Calculated properties

| Compound | Theory | Remark | Metal work function after separation from the dielectric [eV] | Unrelaxed work of separation [J/m2] |
|---|---|---|---|---|
| Mn3Co/HfO2 | r2SCAN meta-GGA | a learned potential made the glass | 4.326 | 2.766 |
| crystalline Nb3AlN4/Al2O3 | r2SCAN meta-GGA | a learned potential made the glass | 4.065 | 1.856 |